- Mn2Co4SiP (space group P4/mmm), (112) surface: r²SCAN surface energy 2.10 J/m²
- CsCuHfS3 (space group P21/m), (001) surface: r²SCAN surface energy 0.37 J/m²
- ordered In<sub>0.125</sub>Ga<sub>0.875</sub>As (space group F-43m, cubic), (100) slab: r²SCAN surface energy 0.89 J/m²
- magnesium molybdenum nitride Mg<sub>3</sub>MoN<sub>4</sub> (space group C2/m, monoclinic), (401) slab: r²SCAN (remark: perhaps lowered by a distortion) surface energy 1.15 J/m²
- Nb<sub>2</sub>VSe<sub>8</sub>S (space group P2<sub>1</sub>/m, monoclinic), (10-2) slab: r²SCAN+rVV10 (remark: perhaps lowered by a distortion) surface energy 0.25 J/m²
- barium bismuth iron oxide Ba<sub>4</sub>BiFe<sub>5</sub>O<sub>13</sub> (space group P6<sub>3</sub>mc, hexagonal), (10-10) slab: r²SCAN surface energy 1.06 J/m²
- MgZr2CN2 (space group R3m), (01-18) surface: r²SCAN surface energy 1.59 J/m²
- ordered Ba<sub>0.5</sub>Sr<sub>0.5</sub>Ge<sub>2</sub> (space group P-3m1, trigonal), (01-11) slab: r²SCAN surface energy 0.65 J/m²
- mercury rhenium chloride HgReCl<sub>6</sub> (space group P-31c, trigonal), (0001) slab: r²SCAN+rVV10 surface energy 0.09 J/m²
- spinel nickel germanate, (210) slab: r²SCAN+U surface energy 1.81 J/m²
- CaBe(CO<sub>3</sub>)<sub>2</sub> (space group P-42<sub>1</sub>m, tetragonal), (212) slab: r²SCAN surface energy 0.50 J/m²
- NO2 (space group Pnma), (221) surface: r²SCAN+rVV10 (remark: perhaps lowered by a distortion) surface energy 0.21 J/m²
- potassium tin arsenide KSnAs (space group P6<sub>3</sub>mc, hexagonal), (21-30) slab: r²SCAN+rVV10 surface energy 0.61 J/m²
- nickel ruthenium tantalum telluride Ni<sub>4</sub>RuTa<sub>3</sub>Te<sub>4</sub> (space group P2/m, monoclinic), (001) slab, no spin: r²SCAN+rVV10 surface energy 0.20 J/m²
- HfMnSiH (space group P4/nmm, tetragonal), (001) slab: r²SCAN surface energy 1.69 J/m²
- Ba<sub>2</sub>Zn<sub>2</sub>Be<sub>2</sub>Mn<sub>2</sub>As<sub>2</sub>Te<sub>5</sub> (space group I-4m2, tetragonal), (101) slab: r²SCAN+rVV10 (remark: may be polar) surface energy 0.76 J/m²
- iron indium gallium oxide Fe<sub>3</sub>In<sub>2</sub>GaO<sub>9</sub> (space group P6<sub>3</sub>/mcm, hexagonal), (11-20) slab: r²SCAN+U surface energy 1.31 J/m²
- cobalt rhodium germanide CoRhGe (space group Cmcm, orthorhombic), (100) slab: r²SCAN surface energy 1.87 J/m²
- Ti2V3H (space group I-4m2), (103) surface: r²SCAN surface energy 2.07 J/m²
- Be<sub>5</sub>BO<sub>5</sub>N (space group P3m1, trigonal), (11-21) slab: r²SCAN (remark: may be polar) surface energy 2.06 J/m²
- Nb4As3 (space group Cmcm), (001) surface: r²SCAN surface energy 1.61 J/m²
- Pt<sub>8</sub>CrO<sub>4</sub>(SO<sub>4</sub>)<sub>7</sub> (space group P-4, tetragonal), (103) slab, no spin: r²SCAN (remark: may be polar) surface energy 0.75 J/m²
- Sb<sub>2</sub>TeSe<sub>2</sub> (space group R3m, rhombohedral), (11-20) slab: r²SCAN+rVV10 surface energy 0.48 J/m²
- InGe<sub>2</sub>As (space group I-42d, tetragonal), (101) slab: r²SCAN surface energy 0.67 J/m²